Simulation summary

| crystal | space group | case | theory | remark | result |
|---|---|---|---|---|---|
| TiZrPb2O6 | R3m | Zn substituting for Zr (Zn_Zr), atoms exchanged with reservoirs of the pure elements | HSE | a hybrid suits this metal reservoir poorly; not checked against measurements | formation energy with Fermi level in mid gap 6.31 eV; most stable charge with Fermi level in mid gap -2 e; formation energy with Fermi level at valence band top (charge -2) 10.24 eV |
| OH-terminated amorphous Al2O3 (7.2 OH nm⁻²) | - | MoF6 adsorbed on a full inhibitor layer of acetic acid (bound by AcOH + OH* → C2H3O2* + H2O; 5.4 per nm²), surface cell area 1.11 nm², p = 10 Pa | transition-state theory on HSE06-D3(BJ)//r2SCAN+rVV10 | not checked against measurements; one patch of a glass that a learned potential made; the reference layer relaxed to a lower form; the slab has a lower form; with estimated vibrations | log10 of the equilibrium fractional coverage by the intact molecule, ignoring reactions (400 °C) -12.0 |
| NbAl3 | I4/mmm | Ru substituting for Nb (Ru_Nb), Al3Ti-type structure | PBEsol + defect scattering theory | not checked against measurements; only the initial slope, as a whole at.% may add far less | residual resistivity in the dilute limit (averaged over directions) 115 μΩ cm per at.% |
| β-Ga2O3 | C2/m | Au on Ga's site, in its lowest form at each charge | DD-r2SCAN | not checked against measurements | transition level above valence band (+1/0) 2.67 eV; pressure coefficient of the transition level's height above the valence band (+1/0) 17 meV/GPa; pressure coefficient of the transition level's depth below the conduction band (+1/0) 28 meV/GPa |
| GeAsSe | Pnna | interstitial Si (Si_i) | HSE | a further charge may be stable; a charge may not be stable; a lower state may be missing; this method missed its lab check | highest stable charge 4 e |
| Si(100)-(2×1) slab with one H per dimer atom, after 5.1 HF molecules per nm² are adsorbed | - | removal of one surface atom as SiF3(g), 1.18 nm² surface cell | rev-vdW-DF2//r2SCAN+rVV10 | not checked against measurements; a rebuilt layer, which a real surface needn't reach; an upper bound | removal energy (at the easiest site found, with any ligands taken from the surface) 3.07 eV |
| gas-phase dissociative ionization e⁻ + n-C4F9 → CF3CF2CF2CF⁺ (rearranged) + F + 2 e⁻ | - | parent molecule: nonafluorobutyl radical | ωB97M-V//ωB97X-D3(BJ) | not checked against measurements | thermochemical threshold energy at 0 K 14.16 eV |
| HCN adsorbed on Rh(111) | - | - | rev-vdW-DF2 | this method missed its lab check on binding energies | harmonic free energy of adsorption at 10 Pa (200 °C) -0.31 eV; harmonic free energy of adsorption at 10 Pa (300 °C) -0.06 eV; harmonic free energy of adsorption at 10 Pa (400 °C) 0.19 eV |
| amorphous 2:2:1 indium-gallium-zinc oxide | - | O atom (bonded to 1 In, 1 Ga and 2 Zn at 1.96 to 2.26 Å), defect-free, melt-quenched sample 4 | LAK on r2SCAN geometries | such values missed their lab check; a learned potential made the glass | quadrupole coupling C_Q of ¹⁷O 1.40 MHz |
| a regular O atom near the interface of amorphous Al2O3 on amorphous In3GaZn2O8 | - | 2.3 Å into the amorphous In3GaZn2O8 from interface 1, total charge +1, reaction: O-H → H on another O, sought towards the channel's middle | HSE06 + transition-state theory with a kT/h prefactor | one path at one site in one model; an end point may not be fully relaxed; not checked against measurements | log10 of the zero-point-corrected reverse rate per second (at 125 °C) 1.8; log10 of the zero-point-corrected reverse rate per second (at 400 °C) 6.6 |
| reaction Ru(CH3)Cp(CO)2(g) + 6 NH3(g) → Ru(s) + 6 HCN(g) + 2 CO(g) + 10 H2(g) | - | - | rev-vdW-DF2 | this method missed its lab check, putting depositions too far uphill | electronic reaction energy 14.22 eV; reaction free energy with each gas at 1 bar (200 °C) 4.81 eV; reaction free energy with each gas at 1 bar (300 °C) 3.34 eV; reaction free energy with each gas at 1 bar (400 °C) 1.86 eV |
| unsupported (100) nanosheet comprising 6 cationic layers of orthorhombic Pca21-Hf0.5Zr0.5O2 | - | polar axis c, Hf and Zr in alternate planes, 1×2 cell, bare, doped with 1 Ge for Hf per 51 Å² cell, dopants in the outermost cation layer at the face with the lower vacuum level before doping | r2SCAN+rVV10 | not checked against measurements; the doped film is only metastable | mean effective coordination number of Ge 4.0; mean bond length of Ge 1.795 Å; mean Bader charge of Ge 2.40 e; mean change in the bond vectors far from the dopants 0.01 Å |
| OH-terminated amorphous TiO2 (4.1 OH nm⁻²) | - | butanal adsorbed, 1.46 nm² supercell | transition-state theory on ωB97M-V//r2SCAN+rVV10 | not checked against measurements; one patch of a glass that a learned potential made | Arrhenius activation energy of molecular desorption (250 °C) 1.12 eV; log10 of the rate constant of molecular desorption in s⁻¹ (150 °C) 4.4; log10 of the rate constant of molecular desorption in s⁻¹ (250 °C) 7.0; log10 of the rate constant of molecular desorption in s⁻¹ (350 °C) 8.7; log10 of the rate constant of molecular desorption in s⁻¹ (450 °C) 9.9 |
| bare Ru(0001) surface relative to amorphous SiO2 with 4.1 OH nm⁻² | - | initial uptake of tetrakis(dimethylamido)titanium after the inhibitor aniline (100 Pa; a layer with a one-molecule gap in each cell wherever it stays), gas-phase precursor at a pressure of 10 Pa | transition-state theory on r2SCAN+rVV10 (no better than guessing on published processes) | this method missed its lab check on sticking probabilities; first steps on ideal surfaces, not a film's selectivity; one patch of a glass that a learned potential made; the slab has a lower form; this approach missed its lab check on selectivity; uptake on Ru(0001) may be too high; uptake on SiO2 may be too high | log10 of the uptake rate on Ru(0001) over that on SiO2 (150 °C) 0.0; log10 of the uptake rate on Ru(0001) over that on SiO2 (250 °C) 0.0; log10 of the uptake rate on Ru(0001) over that on SiO2 (350 °C) 0.6 |
| gaseous GeH2(OMe2) | - | name: (dimethyl ether)dihydridogermanium | binary-encounter-Bethe (BEB) theory on Hartree-Fock orbitals with an ωB97M-V threshold | not checked against measurements | total electron-impact ionization cross section at 10 eV 0.715 Å²; total electron-impact ionization cross section at 12 eV 1.55 Å²; total electron-impact ionization cross section at 15 eV 2.88 Å²; total electron-impact ionization cross section at 20 eV 5.27 Å²; total electron-impact ionization cross section at 30 eV 8.84 Å²; total electron-impact ionization cross section at 50 eV 11.5 Å² |
| an isolated pair of neutral Ge and Pb atoms | - | lowest electronic state found, spin-unrestricted | scalar-relativistic r2SCAN | - | expectation value of S² (1.4 Å apart) 0.00; expectation value of S² (1.5 Å apart) 0.00; expectation value of S² (1.6 Å apart) 0.00; expectation value of S² (1.8 Å apart) 0.00; expectation value of S² (2 Å apart) 2.01; expectation value of S² (2.2 Å apart) 2.01 |
| bare W(110) surface | - | C atom (in C4F3; bonded to F and 2 C, and to W of the surface) of reacted hexafluorobutadiene (split into 3 × F (on W) and C4F3 (on W)), surface coverage 0.88 nm⁻² | r2SCAN+rVV10 | other products may be lower | bond length C-F 1.33 Å; shortest bond length C-C 1.40 Å; longest bond length C-C 1.44 Å; bond length C-W (to the surface) 2.39 Å; height above the adsorbate-free surface's top heavy atom 2.3 Å |
| homogeneous gas-phase protolytic reaction between AlF3 and HCOOH producing Al(HCOO)F2 and HF | - | - | ωB97X-D3(BJ) | - | Al-F distance (reacting bond in the first reactant) 1.64 Å; Al-F Mayer bond order (reacting bond in the first reactant) 1.15; Hirshfeld charge on the Al in the first reactant 0.86 e; H-O distance (reacting bond in the second reactant) 0.97 Å; H-O Mayer bond order (reacting bond in the second reactant) 0.95 |
| Al | Fm-3m | cleavage through a sheet of Li on Al sites in the (111) plane, 3.63 Li per nm² or 1 per 4 primitive cells of the plane, neutral cell, cut between atomic planes 2.30 Å apart | r²SCAN | this method missed its lab check | change in the relaxed work of separation per Li atom (its segregation energy from the crystal to the new surface, negative if it embrittles) -0.26 eV; relative change in the relaxed work of separation (from the pure crystal's) -8.0 % |
| the reaction SiBr2CH3* → SiBrCH3* + Br* on Si-terminated tetragonal MoSi2(112) | - | - | r2SCAN+rVV10//rev-vdW-DF2 | not checked against measurements | reaction energy (each species adsorbed separately) -0.40 eV |
| gas-phase reaction [Ca(OEt)2]2 → 2 Ca(OEt)2 | - | - | a collision-limit estimate on CCSD(T)//PBE0-D3(BJ) | not checked against measurements | log10 of an upper bound on the high-pressure rate constant in s⁻¹ (200 °C) -6.8; log10 of an upper bound on the high-pressure rate constant in s⁻¹ (300 °C) -1.9; log10 of an upper bound on the high-pressure rate constant in s⁻¹ (400 °C) 1.6 |
| bare Mo(110) surface | - | surface Mo atom (bonded to 10 Mo, and to Cl of the adsorbate; level with the adsorbate-free surface's top heavy atom; one of 3 alike) beside adsorbed atomic Cl, surface coverage 0.89 nm⁻² | PBEsol ΔSCF on r2SCAN+rVV10 geometries | - | core-level Mo 3d5/2 binding energy (from the Fermi level, calibrated to one measured line) 227.73 eV; core-level Mo 3d5/2 binding-energy shift (relative to the substrate's own line) -0.16 eV |
| the aqueous cleavage of the Si-N bond of SiF2-NH in the ring SiF2NH(SiH2NH)2 (a cluster model of silicon nitride) by water | - | 3 further explicit waters, in pure water, associative path | ωB97M-V/C-PCM//B3LYP-D4 | this method missed its lab check; the change with temperature is unreliable; ωB97M-V's Si-N barriers are far below those from measured etch rates | log10 of the Eyring rate per bond in s⁻¹ (80 °C, in pure water) 1.8; log10 of the Eyring rate per bond in s⁻¹ (160 °C, in pure water) 2.0 |
| the aqueous oxidation of the Si-H bond of Si(OSiH3)3-H (a cluster model of silicon's native oxide) by H2O2 with H3O⁺ | - | 3 further explicit waters, etchant at 1 mol/L, its parts already together, multistep oxidation | r2SCAN-D4/SMD//B3LYP-D4 | this method missed its lab check; the change with temperature is unreliable | log10 of the Eyring rate per bond in s⁻¹ (80 °C, 1 mol/L of preassociated etchant) -0.5 |
| gaseous Al(O2CH)3⁻ | - | doublet, rearranged, anion of: tris(formato)aluminium | ωB97X-D3(BJ) | the ion is at best metastable | Hirshfeld charge on the Al atom 0.64 e; Hirshfeld spin population on the Al atom 0.04 |
| ZrAl3 | I4/mmm | Al_Zr–V_Zr defect complex, D0_23 structure | PBEsol + transition-state theory with r2SCAN vibrations | the same calculation in r2SCAN missed its lab check on diffusion in compounds; a lower path may exist; an unusually large prefactor, for which the harmonic approximation is untested | log10 of the defect's own diffusion coefficient in cm²/s at 300 °C (along c) -40.9 |
| gas-phase electron-impact dissociative ionization CH2FCH2 + e⁻ → CH2FCH⁺ (rearranged) + H + 2e⁻ | - | parent molecule: 2-fluoroethyl radical | B2GP-PLYP-D3(BJ)//ωB97X-D3(BJ) | not checked against measurements | thermochemical threshold energy at 0 K 11.50 eV |
| CH3F on an amorphous SiO2 film surface with [OH] = 4.1 nm⁻² | - | molecular adsorption, coverage 0.69 nm⁻² | r2SCAN+rVV10 | one small patch, and a learned potential made the glass; the surface is metastable, as it has a lower form | deformation energy of the surface 0.11 eV; deformation energy of the adsorbate 0.01 eV; interaction energy of the deformed adsorbate and surface -0.65 eV; nonlocal dispersion term of the adsorption energy -0.13 eV; zero-point energy change on adsorption 0.03 eV; highest harmonic wavenumber of the adsorbate 3168 cm-1 |
| gaseous Ni(C10H20N3S2)2 (C10H20N3S2 has SMILES CCN(CC)C(=S)N=C([S-])N(CC)CC) | - | from the crystal with space group P-1, 2 formula units per primitive cell | r2SCAN on an unrelaxed geometry taken from a crystal | - | energy of the S = 1 state relative to the S = 0 state 123 kJ/mol |
| bare RuAl(110) | - | C atom (in CH3Si; bonded to 3 H and Si) of reacted SiMeCl3 (split into CH3Si (on Al and Ru) and 3 × Cl (on Al and Ru)), coverage 1.00 per nm² | r2SCAN on r2SCAN+rVV10 geometries | other products may be lower | Bader charge of C (ground state) -0.74 e; Bader charge of C (with the core hole, counting its charge) -1.40 e; adsorbate's gain of Bader electrons with the core hole (which overstates the charge transfer) 0.96 |
| fragmentation of a free Ga(AsH3) molecule into AsH3⁺ + Ga⁻ by inelastic electron scattering | - | - | PBE0-D3(BJ)//ωB97X-D3(BJ) | not checked against measurements; an atom's spin-orbit lowering may be too small | thermochemical threshold energy at 0 K 9.62 eV |
| silver subfluoride (Ag2F) | P-3m1 | r2SCAN structure | GGA-PBEsol | - | ballistic conductance per area (across the (0001) plane) 0.190 ×10¹⁵ S/m²; ballistic conductance per area (across the (10-10) plane) 0.387 ×10¹⁵ S/m²; ballistic conductance per area (across the (11-20) plane) 0.395 ×10¹⁵ S/m²; ballistic conductance per area (across the (10-11) plane) 0.366 ×10¹⁵ S/m² |